First-principles data

With PBEsol on r2SCAN geometries, we obtain for Re solute in ruthenium monosilicide (space group Pm-3m, No. 221) (chemical potentials bounded by the elemental phases or spontaneous vacancy formation, competing compounds not considered) (remark: the same calculation in r2SCAN missed its lab check) an equilibrium activation energy for diffusion by the Ru vacancy mechanism, relative to its most stable site (Ru-rich limit) of 5.99 eV and an activation energy for Ru-vacancy-mediated diffusion at equilibrium under Si-rich conditions, referenced to the most stable site of 5.07 eV.